{"formula": "hydroxylated α-cristobalite SiO2(101) with 4.9 single silanols per nm²", "case": "reaction O-SiMe2(NMe2)* + O3 → O-SiMe(NMe2)(CH2-OOOH)* (oxidant's insertion; following O-H* + SiMe2(NMe2)2 → O-SiMe2(NMe2)* + HNMe2; the grafted Si is bonded to one O of the surface), 1.63 nm² supercell", "xc": "HSE06-D3(BJ)//r2SCAN+rVV10", "remark": "not checked against measurements", "overall reaction energy, from the separated reactants to the product [eV]": -1.73, "reaction energy for the lowest-energy site found, from separated reactants to product [eV]": -2.06}
{"formula": "substrate-free ultrathin film of anatase-type TiO2 (parent space group I41/amd, (110) orientation, 4 cation layers)", "case": "clean slab", "xc": "HSE06 on r2SCAN+rVV10 geometries", "remark": "not checked against measurements; the k-mesh can miss a band edge", "electron affinity (EA) based on the bulk conduction band edge, averaged over the top and bottom surfaces [eV]": 4.14}
{"formula": "clean TiN(100)", "case": "full inhibitor layer of ethanethiol (bound by EtSH → C2H5S* + ½ H2), lateral cell area 1.78 nm², 5.0 molecules per square nanometre", "xc": "r2SCAN+rVV10", "diameter of the largest gap after removing the most weakly bound molecule [Å]": 2.4, "θ_vdW": 0.93, "diameter of the widest gap between adsorbed molecules [Å]": 1.2, "mean thickness of the molecular layer, from the surface to each molecule's top atom [Å]": 5.0}
{"formula": "0.25 ML O(hcp)/Ru(0001)-(2×2)", "case": "Si atom (in ClHSi; bonded to H and Cl, and to O and 2 Ru of the surface) of reacted SiH3Cl (split into ClHSi (on O and Ru) and 2 × H (on Ru)), coverage = 0.99/nm2", "xc": "PBEsol ΔSCF on r2SCAN+rVV10 geometries", "remark": "not checked against measurements; other products may be lower", "Si 2p3/2 core-level shift with respect to gaseous SiH3Cl (its Si bound to 3 H and Cl) after addition of the adsorbate-free surface work function [eV]": -2.36}
{"formula": "polar o-ZrO2 co-doped on the cation sublattice with Al (3.12%) and Ta (3.12%)", "case": "zero external stress, one Zr30AlTaO64 SQS supercell, one domain, index 1 for the long axis and 3 for the polar axis, pointing along P relative to fluorite", "xc": "DFT-LDA", "remark": "not checked against measurements", "C44 [GPa]": 84, "C55 [GPa]": 89, "C66 [GPa]": 124}
{"formula": "SiH2I* → SiHI* + H* on the Mo/Si-terminated (110) surface of tetragonal MoSi2", "xc": "harmonic transition-state theory on RPBE//rev-vdW-DF2", "log10 of the forward rate constant in s⁻¹ at 200 °C": 10.1, "log10 of the forward rate constant in s⁻¹ at 300 °C": 10.6, "log10 of the forward rate constant in s⁻¹ at 400 °C": 10.9, "log₁₀(k_−1/s⁻¹), reverse step, per site with θ = 1 for each reacting adsorbate, T = 300 °C": 12.2}
{"formula": "Cu at the coincidence interface of Ru(0001) with β-Si3N4(0001)", "case": "substituting on the most compressed Ru site, one solute atom per 1.58 nm², matched at 25:3 surface cells, rotated by 30°, Si3N4 strained by 2.6% and 2.6%", "xc": "r²SCAN", "remark": "not checked against measurements; an idealized interface, with no sites tried inside the Si3N4", "E_seg relative to a substitutional site in bulk Ru (negative if bound) [eV]": -0.34}
{"formula": "YAG (Y3Al5O12)", "sg": "Ia-3d", "case": "Zr on Al's site, on the 16a site with 6 O neighbours at a mean 1.92 Å", "xc": "DD-RSH-CAM", "remark": "less sure for a partly filled d or f shell; a lower state may be missing; a charge may not be stable; the host's gap may be too wide; this method missed its lab check", "donor level (+/0) above Ev [eV]": 7.13, "donor level (+/0) below Ec [eV]": 0.96}
{"formula": "the gas-phase insertion Pt(MeCp)(CH3)3 + SiH2 → Pt(SiH2CH3)(MeCp)(CH3)2", "xc": "PBE0-D3(BJ)//ωB97X-D3(BJ)", "remark": "the same calculation in ωB97M-V missed its lab check on transition metals' reaction enthalpies", "heat of reaction ΔH at 298 K [kJ/mol]": -363.4}
{"formula": "the aqueous cleavage of the Hf-O bond of HfF3-OSi(OH)3 (a cluster model of a silicate of Hf) by HCl", "case": "3 further explicit waters, etchant at 1 mol/L, its parts already together, an alternative to the lowest path found, a path on which the metal first binds the new group", "xc": "ωB97M-V/SMD//B3LYP-D4", "remark": "this method missed its lab check; the metal has fewer neighbors than in many solids, so may react far more easily than its film; the metal may hold too few waters; ωB97M-V's barriers on metals are below measured ones; forms with a further bridge, which can be much lower, were left out", "activation free energy at 25 °C (largest rise from the reactants or any earlier minimum) [kJ/mol]": 39.8}
{"formula": "clean silicon (001) 2×1 surface with one antimony atom just beneath the site", "case": "reaction BH3(g) → BH2* + H* (dissociative adsorption) at the two atoms of one dimer (bare Si and bare Si), 2.36 nm² supercell", "xc": "r2SCAN+rVV10", "B-Si bond length of the newly formed bond in the product [Å]": 1.94, "H-Si bond length of the newly formed bond in the product [Å]": 1.50}
{"formula": "gaseous SiHEt2", "case": "name: diethylhydridosilicon", "xc": "ωB97X-D3(BJ)", "center–ligand internuclear distance R(Si–H) [Å]": 1.499, "center–ligand internuclear distance R(Si–C) [Å]": 1.885, "C–Si–C angle [deg]": 111, "C-Si-H bond angle [deg]": 110}
{"formula": "amorphous gallium-zinc oxide (1:1 Ga:Zn)", "case": "Ga atom (neighbours O at 1.86, 1.88, 2.01 and 2.14 Å; H at 1.59 Å; nearest metal Ga at 2.86 Å; 1.59 Å from the defect) at an O vacancy holding one H (charge 0; as H on metal; the missing O was bonded to 2 Ga and 1 Zn; nearest metals Ga at 1.9 Å, Ga at 1.9 Å, Zn at 2.0 Å, Ga at 3.6 Å and Ga at 3.6 Å)", "xc": "LAK on r2SCAN geometries", "remark": "a learned potential made the glass; it may ionize in a larger cell; this form is never the stable one in HSE06", "s-projected atomic spin population (PAW sphere) [electrons]": 0.028, "on-site p spin magnetisation within the PAW radius [electrons]": 0.025, "d contribution to the atomic spin moment inside the PAW sphere [electrons]": 0.003}
{"formula": "Si-site C at the commensurate tetragonal MoSi2(110)/TiN(111) heterointerface, Ti-terminated on the TiN side", "case": "one solute atom per 0.71 nm², with TiN strained 0.9% and 0.6% to fit a 4:9 surface-cell match at 0.1° rotation", "xc": "r²SCAN", "remark": "this method missed its lab check; an idealized interface, with no sites tried inside the TiN; the conductor would break within itself first", "free-surface minus interface segregation energy per solute atom (Rice-Wang, negative = embrittling), with the solute on the TiN fracture surface [eV]": -0.66, "solute-induced change in the work of separation per unit area, with the solute left on the TiN fracture surface [J/m2]": -0.15}
{"formula": "HfO2(001) (monoclinic, clean surface)", "case": "ordered monolayer of the carboxylic acid C11H5F17O2 (R-COOH → RCOO* + H*, R = 1H,1H,2H,2H-perfluorodecyl, H* on a surface anion), surface density 3.79 molecules per nm², 1 in each cell", "xc": "BEEF-vdW on rev-vdW-DF2 geometries", "remark": "not checked against measurements; includes a rearrangement of the surface", "reaction energy per molecule relative to the uncoated surface and gas-phase molecules (negative = favorable) [eV]": -2.62}
{"formula": "(001)-oriented SrTiO3/BaTiO3 perovskite superlattice", "case": "1 and 3 cation planes in turn, stress-free, space group Cm", "xc": "r2SCAN+rVV10", "remark": "not checked against measurements", "average distance from Ba to its bonded neighbors [Å]": 2.824, "minimum first-shell bond length R_min of Ba [Å]": 2.762, "effective number of nearest neighbors around Ba": 11.9, "maximum displacement d_max of Ba from its ideal site [Å]": 0.12, "average distance from Sr to its bonded neighbors [Å]": 2.761, "minimum first-shell bond length R_min of Sr [Å]": 2.667}
{"formula": "Si on the Ni site at the (110) twin boundary in MnP-type NiSi", "case": "boundary loaded with 2.94 solute atoms per nm²", "xc": "LAK + Landauer transport", "remark": "the same calculation in r2SCAN missed its lab check on pure metals' clean boundaries; may not be converged", "ΔRA relative to the clean boundary [fΩ m²]": 0.13, "areal resistance [fΩ m²]": 1.32, "average probability of electron reflection [%]": 44.2, "Landauer G/A [×10¹⁵ S/m²]": 0.3346}
{"formula": "CH3CHCH2 on Si-terminated TaSi2(10-12)", "xc": "rev-vdW-DF2", "ΔZPE_ads [eV]": 0.03, "total net Bader charge summed over the adsorbate atoms [e]": -1.21, "change in work function due to adsorption of one adsorbate per 1.53 nm² [eV]": -0.38, "largest harmonic frequency of the adsorbed species [cm-1]": 2998}
{"formula": "Nb- and N-doped o-HfO2 (Pca2₁), Nb on 12.5% of cation sites and N on 6.25% of anion sites", "case": "fully relaxed, one Hf28Nb4O60N4 SQS, lowest unconstrained polarization switching pathway found for 32 f.u.", "xc": "r2SCAN+rVV10", "transition-state volume per cation [Å^3]": 32.66, "calculated energy gap (at the transition state) [eV]": 2.98}
{"formula": "ZrN", "sg": "Fm-3m", "case": "Ni on Zr's site", "xc": "r²SCAN", "Bader charge on Ni [e]": 0.36, "Ni magnetic moment [Bohr magnetons]": 0.0, "defect relaxation volume [Å^3]": -0.7, "minimum Ni-N distance [Å]": 2.00}
{"formula": "α-phase Al2O3(0001) surface after hydroxylation, with an areal density of bridging OH of 15.3 nm⁻²", "case": "reaction O-H* + O-Mg(C5H5)* → (O)2Mg* + CpH (later ligand exchange; following O-H* + MgCp2 → O-Mg(C5H5)* + CpH; the grafted Mg is bonded to one O and two OH of the surface), 1.37 nm² supercell", "xc": "rev-vdW-DF2//r2SCAN+rVV10", "remark": "r2SCAN+rVV10 missed its lab check on barriers", "ΔE‡ [eV]": 0.74, "Ea,rev (from adsorbed products) [eV]": 0.08, "overall energy barrier including desorption (largest rise from any state to a later one) [eV]": 1.45}
{"formula": "prereaction complex for gas-phase formation of Pt(SiH2Cl)(CH3)2Cl from Pt(CH3)2 and SiH2Cl2 by oxidative addition (OA)", "case": "in the singlet electronic state", "xc": "r2SCAN-D4//ωB97X-D3(BJ)", "remark": "not checked against measurements", "relative enthalpy ΔH at 298 K (isolated reactants taken as zero) [kJ/mol]": -108.3}
{"formula": "hexagonal lanthanum(III) oxide", "case": "silicon-on-lanthanum substitution (SiLa)", "xc": "r²SCAN", "Q_Bader(Si), q = +1 [e]": 3.29, "Q_Bader(Si), q = -1 [e]": 1.83}
{"formula": "pristine W(110)", "case": "reaction Mo(C6H6)2 → C12H11Mo* + H* (by C-H scission) at a full inhibitor layer of aniline (bound by aniline → C6H6N* + ½ H2; 2.0 per nm²), less one molecule per cell,, surface cell area 1.48 nm², p = 10 Pa", "xc": "transition-state theory on rev-vdW-DF2//r2SCAN+rVV10", "remark": "not checked against measurements; an unconfirmed saddle; with estimated vibrations", "Arrhenius activation energy Ea with the adsorbed state as initial state, T = 250 °C [eV]": 0.08, "log k (base 10, k in s⁻¹) for the surface reaction from the adsorbed state at 250 °C": 12.4, "log10 of the reverse rate constant in s⁻¹ at 250 °C": 4.4}
{"formula": "4H-silicon carbide", "case": "palladium-on-silicon substitution (PdSi), ground-state configuration in each charge state", "xc": "HSE", "remark": "not checked against measurements", "formation energy relative to the unstrained crystal at -1.5% hydrostatic volume strain, defect charge 0 [meV]": 138, "formation energy relative to the unstrained crystal at +1.5% hydrostatic volume strain, defect charge 0 [meV]": -134, "change in defect formation energy at -2% biaxial strain in the (001) plane for charge state 0 [meV]": 244, "change in defect formation energy at +2% biaxial strain in the (001) plane for charge state 0 [meV]": -260, "E_form(ε = -1%) − E_form(ε = 0), uniaxial σ ∥ [100], q = 0, lowest-energy orientation [meV]": 1, "E_form(ε = +1%) − E_form(ε = 0), uniaxial σ ∥ [100], q = 0, lowest-energy orientation [meV]": -98}
{"formula": "AlVNi2", "sg": "Fm-3m, No. 225", "case": "r²SCAN geometry", "xc": "HSE06 + Boltzmann transport with a constant mean free path", "remark": "not checked against measurements; the lattice has imaginary phonons at 295 K in one or more functionals", "three-axis-averaged transverse orbital Δρ/ρ(0) at Bℓ = 100 T nm (ℓ the mean free path) [%]": 0.58, "three-axis-averaged transverse orbital Δρ/ρ(0) at Bℓ = 1000 T nm (ℓ the mean free path) [%]": 33, "orbital contribution to the longitudinal magnetoresistance at Bλ = 100 T nm, averaged over x, y and z [%]": 0.24, "orbital contribution to the longitudinal magnetoresistance at Bλ = 1000 T nm, averaged over x, y and z [%]": 4.5}
{"formula": "F at the Σ11 (113)[1-10] symmetric tilt grain boundary in bcc Mo", "case": "one solute atom per 0.99 nm²", "xc": "RPBE", "remark": "only its sign in r2SCAN was checked against measurements", "Rice-Wang embrittlement energy per solute atom, signed negative for embrittlers and positive for cohesion enhancers, solute at its lowest-energy site on either fracture surface [eV]": -3.37}
{"formula": "surface reaction Al(N(CH3)2)2(ads) + TaI5(ads) → Al(N(CH3)2)2I(ads) + TaI4(ads) on Al-terminated Al3Ta(110)", "xc": "harmonic transition-state theory on rev-vdW-DF2", "remark": "this method missed its lab check on barriers", "common logarithm of the rate constant of the forward reaction in s⁻¹ per site, at 200 °C and unit coverages": 11.9, "common logarithm of the rate constant of the forward reaction in s⁻¹ per site, at 300 °C and unit coverages": 12.0, "common logarithm of the rate constant of the forward reaction in s⁻¹ per site, at 400 °C and unit coverages": 12.0, "log₁₀(k_−1/s⁻¹), reverse step, per site with θ = 1 for each reacting adsorbate, T = 300 °C": -3.2}
{"formula": "the Σ75 (7-51)[11-2] symmetric tilt grain boundary in CsCl-type NiAl", "xc": "r²SCAN", "remark": "may depend on the cell's size", "minimum Al-Al internuclear distance [Å]": 2.58, "minimum Al-Ni distance [Å]": 2.28, "minimum Ni-Ni internuclear distance [Å]": 2.38}
{"formula": "gaseous Fe(CO)2(NO)", "case": "name: dicarbonyl(nitrosyl)iron", "xc": "ωB97M-V//ωB97X-D3(BJ)", "remark": "not checked against measurements; a ground state's spin is unsure; spin-contaminated; not a one-electron transition, so may not be a spectrum's first strong band", "anion vertical electron detachment energy (VEDE) [eV]": 2.05}
{"formula": "gaseous GeMe2⁺", "case": "doublet, cation of: dimethylgermanium", "xc": "ωB97X-D3(BJ)", "stockholder (Hirshfeld) charge on Ge [e]": 0.73, "q_Hirshfeld per Me ligand [e]": 0.13, "Hirshfeld spin population on the Ge atom": 0.68, "Hirshfeld spin population on each methyl ligand": 0.16}
{"formula": "nickel", "sg": "Fm-3m, No. 225", "case": "interstitial nitrogen (N_i), FM state, most stable position, N 6-fold coordinated to Ni, N chemical potential from N2(g)", "xc": "RPBE", "remark": "this method missed its lab check on heats of solution", "dissolution energy neglecting zero-point vibrations [eV]": 1.12, "E_sol (with ZPE) [eV]": 1.15}